Calculations on a K-for-Zn substitution in cubic ordered Mg0.125Zn0.875Se (F-43m) (atomically ordered alloy, substitution at the 4b Wyckoff site, 4 neighbouring Se atoms, average site–Se distance 2.47 Å) with r2SCAN yield a closest potassium–selenium distance, charge state 0 of 2.86 Å and a displacement of K from the lattice site in charge state 0 of 0.41 Å. With DD-RSH-CAM, we obtain for a K-for-Ge substitution in cristobalite-like GeSe2 (I-42d) (remark: this charge state isn't settled) a closest potassium–selenium distance, charge state 0 of 2.95 Å, a displacement of K from the lattice site in charge state 0 of 2.76 Å, a closest potassium–selenium distance, charge state -1 of 2.89 Å, a displacement of K from the lattice site in charge state -1 of 2.90 Å, a closest potassium–selenium distance, charge state -3 of 2.97 Å and a displacement of K from the lattice site in charge state -3 of 0.10 Å.